First-principles data

| crystal | space group | functional | mean atomic volume [Å³ per atom] |
|---|---|---|---|
| tetragonal strontium zinc oxide (Sr4ZnO5) | I4/m | MACE-MPA-0 (machine-learned potential) | 16.1 |